CCHCHCHC adsorbed on Ru(10-11) by r2SCAN+rVV10//rev-vdW-DF2 (remark: the same calculation in rev-vdW-DF2 missed its lab check) → formation energy with CH₄(g) and H₂(g) as reference states 4.00 eV
AlBr₂I adsorbed at the Al-terminated γ-TiAl(110) surface by detailed balance with unit sticking on r2SCAN+rVV10//rev-vdW-DF2 (remark: the same calculation in rev-vdW-DF2 missed its lab check on binding energies; the slab's lower magnetic state isn't used) → log10 k_des(200 °C) in s⁻¹ -6.4, log10 k_des(300 °C) in s⁻¹ -2.3, log10 k_des(400 °C) in s⁻¹ 0.5
amorphous SiO₂ with a surface OH concentration of 4.1 × 10¹⁴ cm⁻², etch step (*O)3SiF + Cl2(g) → (*O)2SiClF + *OCl (Cl2 breaking the Si-O back bond), at the Si that starts bonded to F at 1.58, O at 1.60, O at 1.61 and O at 1.63 Å, whose 1.63 Å bond breaks, 1.45 nm² cell by rev-vdW-DF2//r2SCAN+rVV10 (remark: not checked against measurements; one patch of a glass that a learned potential made; one site of one small amorphous model; the reference surface relaxed to a lower form; the surface is metastable, as it has a lower form) → initial-state adsorption energy E_ad (negative for binding) -0.41 eV, reaction energy ΔE_r (product relative to isolated reactants) 0.58 eV, E(product) − E(separated reactants) at the best site found 0.09 eV
HCOOH adsorbed on Cu(111) by detailed balance with unit sticking on optB88-vdW//rev-vdW-DF2 (remark: the same calculation in rev-vdW-DF2 missed its lab check on binding energies) → log10 k_des(200 °C) in s⁻¹ 11.4, log10 k_des(300 °C) in s⁻¹ 12.1, log10 k_des(400 °C) in s⁻¹ 12.6
gaseous AgCl(PMe3)⁺, doublet, cation of: chloro(trimethylphosphine)silver by ωB97X-D3(BJ) → ZPE 3.163 eV
amorphous HfO₂ with 6.7×10¹⁴ OH/cm², reaction ethanedithiol → C2H5S2* + H* (by S-H scission; ethanedithiol = 1,2-ethanedithiol), 1.19 nm² cell by r2SCAN+rVV10 (remark: one patch of a glass that a learned potential made) → Bader charge on the reacting Hf atom in the transition state 2.70 e, Bader charge on the reacting O atom in the transition state -1.23 e, Bader charge on the reacting S atom in the transition state -0.49 e, Bader charge on the reacting H atom in the transition state 0.45 e
amorphous phase of InGaZnO₄ (3 K/ps quench), O atom (bonded to 1 In, 1 Ga and 2 Zn; to 1 In, 2 Ga and 1 Zn without the defect; 3.66 Å from the defect) at interstitial H (charge -1; as a hydroxyl; nearest metals Ga at 2.4 Å, In at 2.5 Å, Zn at 2.6 Å, In at 2.6 Å and Ga at 3.5 Å) by r2SCAN (remark: not checked against measurements; a learned potential made the glass; metals trap two of the electrons, and in HSE06 such forms are almost never as stable as charge +1; includes a lasting rearrangement of the glass; without the cell's charged background, about 0.2 eV higher per unit of positive charge; with the core hole its sign may differ) → initial-state O 1s binding energy relative to the average for oxygen in the defect-free film 0.53 eV, initial-state chemical shift of the O 1s XPS binding energy from the same atom's defect-free value 0.73 eV
CFC(O)O_ads on rhodium (211) by rev-vdW-DF2 (remark: this method missed its lab check) → formation energy with H₂O(g), CH₄(g), HF(g) and H₂(g) as reference species 3.26 eV